DFT results

r2SCAN+U run on α-sodium ferrite finished: density = 4.33 g/cm³, energy above competing phases = -53 meV/atom [experiment: NaFeO2 (phase not stated): density 4.05 g/cm³]
r²SCAN run on Fe3Pd4 (space group C2/m) finished: density = 10.09 g/cm³, energy above competing phases = 35 meV/atom, cohesive energy = 4.45 eV/atom, states at Fermi level = 0.53 per eV per atom